Simulation summary

[r2SCAN+rVV10] C17H15N3O4S (P-1): electrons per atom (filled shells, N 2p) = 3.0, band centre from the valence band top (filled shells, N 2p) = -5.40 eV, electrons per atom (filled shells, S 3p) = 1.5, band centre from the valence band top (filled shells, S 3p) = -7.80 eV
[r2SCAN] V6WMn2 (C2/m): electrons per atom (filled shells, V 3d) = 4.0, band centre from the Fermi level (filled shells, V 3d) = -1.62 eV, electrons per atom (filled shells, W 5d) = 5.1, band centre from the Fermi level (filled shells, W 5d) = -2.79 eV, electrons per atom (filled shells, Mn 3d) = 6.0, band centre from the Fermi level (filled shells, Mn 3d) = -1.92 eV
[r2SCAN] monoclinic Zr2NiSi (P21/m): electrons per atom (filled shells, Zr 4d) = 3.1, band centre from the Fermi level (filled shells, Zr 4d) = -1.85 eV, electrons per atom (filled shells, Ni 3d) = 8.8, band centre from the Fermi level (filled shells, Ni 3d) = -2.33 eV, electrons per atom (filled shells, Si 3p) = 3.2, band centre from the Fermi level (filled shells, Si 3p) = -2.84 eV
[r2SCAN] tetragonal Pd2Pt9Ag (P4/mmm): electrons per atom (filled shells, Pd 4d) = 9.2, band centre from the Fermi level (filled shells, Pd 4d) = -2.82 eV, electrons per atom (filled shells, Pt 5d) = 8.9, band centre from the Fermi level (filled shells, Pt 5d) = -3.19 eV, electrons per atom (filled shells, Ag 4d) = 9.8, band centre from the Fermi level (filled shells, Ag 4d) = -4.39 eV
[r2SCAN] trigonal Tl2Sn2Si2O7 (P-3m1): electrons per atom (filled shells, Sn 5p) = 1.3, band centre from the valence band top (filled shells, Sn 5p) = -3.09 eV, electrons per atom (filled shells, Si 3p) = 0.9, band centre from the valence band top (filled shells, Si 3p) = -5.31 eV, electrons per atom (filled shells, O 2p) = 5.1, band centre from the valence band top (filled shells, O 2p) = -3.60 eV
[r2SCAN+rVV10] tetragonal BaSc2As2 (I4/mmm): electrons per atom (filled shells, Ba 5p) = 6.0, band centre from the Fermi level (filled shells, Ba 5p) = -14.40 eV, electrons per atom (filled shells, Sc 3d) = 1.9, band centre from the Fermi level (filled shells, Sc 3d) = -2.10 eV, electrons per atom (filled shells, As 4s) = 1.7, band centre from the Fermi level (filled shells, As 4s) = -11.06 eV
[r2SCAN] Y3TaO7 (Cmcm): electrons per atom (filled shells, Y 4d) = 1.1, band centre from the valence band top (filled shells, Y 4d) = -2.56 eV, electrons per atom (filled shells, Ta 5d) = 2.3, band centre from the valence band top (filled shells, Ta 5d) = -4.06 eV, electrons per atom (filled shells, O 2p) = 4.9, band centre from the valence band top (filled shells, O 2p) = -2.17 eV
[r2SCAN] Rh4IrPd (P4/mmm): electrons per atom (filled shells, Rh 4d) = 8.1, band centre from the Fermi level (filled shells, Rh 4d) = -3.06 eV, electrons per atom (filled shells, Ir 5d) = 7.8, band centre from the Fermi level (filled shells, Ir 5d) = -3.75 eV, electrons per atom (filled shells, Pd 4d) = 9.2, band centre from the Fermi level (filled shells, Pd 4d) = -3.17 eV
[r2SCAN+rVV10] tetragonal InGa2Te4 (P-42m): electrons per atom (filled shells, In 5s) = 1.2, band centre from the Fermi level (filled shells, In 5s) = -7.13 eV, electrons per atom (filled shells, In 5p) = 1.7, electrons per atom (filled shells, Ga 4s) = 1.3, band centre from the Fermi level (filled shells, Ga 4s) = -7.34 eV, electrons per atom (filled shells, Ga 4p) = 1.8
[r2SCAN] monoclinic Sc4Rh2In5 (P2/m): electrons per atom (filled shells, Sc 3d) = 1.8, band centre from the Fermi level (filled shells, Sc 3d) = -2.00 eV, electrons per atom (filled shells, Rh 4d) = 8.4, band centre from the Fermi level (filled shells, Rh 4d) = -2.73 eV, electrons per atom (filled shells, In 5s) = 1.2, band centre from the Fermi level (filled shells, In 5s) = -5.61 eV
[r2SCAN] monoclinic PdSbAs2 (C2/m): electrons per atom (filled shells, As 4s) = 1.7, band centre from the Fermi level (filled shells, As 4s) = -10.99 eV, electrons per atom (filled shells, As 4p) = 3.3, band centre from the Fermi level (filled shells, As 4p) = -3.72 eV
[r2SCAN] trigonal AgIrSbO6 (P-31c): electrons per atom (filled shells, Ag 4d) = 9.6, band centre from the Fermi level (filled shells, Ag 4d) = -2.18 eV, electrons per atom (filled shells, Ir 5d) = 6.2, band centre from the Fermi level (filled shells, Ir 5d) = -4.85 eV, electrons per atom (filled shells, Sb 5s) = 0.8, band centre from the Fermi level (filled shells, Sb 5s) = -8.69 eV
[r2SCAN+U] triclinic Zn3V4(PO4)6 (P-1): electrons per atom (filled shells, Zn 3d) = 10, band centre from the valence band top (filled shells, Zn 3d) = -5.38 eV, electrons per atom (filled shells, V 3d) = 3.1, band centre from the valence band top (filled shells, V 3d) = -2.16 eV, electrons per atom (filled shells, P 3p) = 1.0, band centre from the valence band top (filled shells, P 3p) = -6.66 eV
[r2SCAN+rVV10] neptunocene (C16H16Np): electrons per atom (filled shells, Np 6d) = 1.9, electrons per atom (filled shells, Np 5f) = 4.0, band centre from the valence band top (filled shells, Np 5f) = -0.31 eV, electrons per atom (filled shells, C 2p) = 3.2, band centre from the valence band top (filled shells, C 2p) = -5.76 eV, electrons per atom (filled shells, H 1s) = 0.7
[r2SCAN] CePtAl5 (P4/mmm): electrons per atom (filled shells, Ce 5d) = 3.1, band centre from the Fermi level (filled shells, Ce 5d) = -2.79 eV, electrons per atom (filled shells, Ce 4f) = 1.1, band centre from the Fermi level (filled shells, Ce 4f) = -0.45 eV, electrons per atom (filled shells, Pt 5d) = 9.0, band centre from the Fermi level (filled shells, Pt 5d) = -4.94 eV
[r2SCAN] orthorhombic CuSeS (Pmn21): electrons per atom (filled shells, Cu 3d) = 9.6, band centre from the Fermi level (filled shells, Cu 3d) = -2.77 eV, electrons per atom (filled shells, Se 4p) = 4.3, band centre from the Fermi level (filled shells, Se 4p) = -3.98 eV, electrons per atom (filled shells, S 3p) = 4.5, band centre from the Fermi level (filled shells, S 3p) = -4.35 eV